## stannite GaZn2CuSe4, Hg substitutional on Cu, 1/4 substitution
SevenNet-l3i5 (machine-learned potential) results
substitutional energy: 0.48 eV

## rhombohedral AlLaO3 (space group No. 167), Hf substitutional on La, 1/8 substitution
SevenNet-l3i5 (machine-learned potential) results
substitutional energy: 2.74 eV